RPBE//r2SCAN+rVV10 run on OH-terminated α-cristobalite SiO₂(101) with 4.9 OH nm⁻² as single silanols, reaction Ge-O-H* + ZrCl4 → Ge-O-ZrCl3* + HCl (next cycle's ligand exchange; following O-H* + GeCl4 → O-GeCl3* + HCl and then O-GeCl3* + H2O → O-GeCl2(OH)* + HCl and then O-GeCl2(OH)* + H2O → O-GeCl(OH)2* + HCl and then O-GeCl(OH)2* + H2O → O-Ge(OH)3* + HCl; the grafted Ge is bonded to one O of the surface), simulation box cross-sectional area: 1.63 nm2 (remark: r2SCAN+rVV10 missed its lab check on barriers; a lower path may exist) finished: activation barrier (from the adsorbed state) = 0.74 eV, transition-state energy (relative to the separated reactants) = 0.69 eV, reverse barrier (from the adsorbed products) = 0.27 eV, overall barrier (largest rise from any state to a later one, desorption included) = 0.74 eV